Calculated properties

1. PtSi2Ta (Pmn21, orthorhombic): WC DOS within ~0.2 eV of E_F 0.640 states/eV per atom
2. O3SnZr2 (P-6m2, hexagonal): PW91 DOS within ~0.2 eV of E_F 0.524 states/eV per atom
3. ReSTe (P-6m2, hexagonal): r2SCAN+rVV10 DOS within ~0.2 eV of E_F 0.844 states/eV per atom
4. GeTa (F-43m, cubic): PBE DOS within ~0.2 eV of E_F 0.857 states/eV per atom, average band velocity magnitude at E_F 3.647 10⁵ m/s
5. RuNiGe2 (P4/mmm), -1.5% biaxial strain in the (001) plane: PBEsol DOS within ~0.2 eV of E_F 0.480 states/eV per atom
6. HfVN2 (P-6m2): SCAN DOS within ~0.2 eV of E_F 0.402 states/eV per atom
7. PbCaFeBiO6 (F-43m), on the lattice of PbCaFeNbO6: RPBE DOS within ~0.2 eV of E_F 0.265 states/eV per atom, spin polarization ratio near the Fermi energy -79.48 %, maximum local spin moment 2.474 μB
8. ordered Na0.5Li0.5Ga4 (C2/m, monoclinic): r²SCAN DOS within ~0.2 eV of E_F 0.186 states/eV per atom